Simulation summary

formula; case; functional; remark; oxygen 1s electron binding energy below the Fermi level after calibration against a single experimental peak [eV]
Ir(111) surface with a 1/4 ML (2×2) oxygen overlayer in fcc hollow sites; "O atom (bonded to C; one of 6 alike) of intact adsorbed dicobalt hexacarbonyl tert-butylacetylene, surface coverage 0.98 nm⁻²"; RPBE ΔSCF on r²SCAN+rVV10 geometries; "its lab check passed, but had no case like this; at best metastable, as a reacted form is lower; a charge-transfer final state, so the main line may lie higher"; 533.15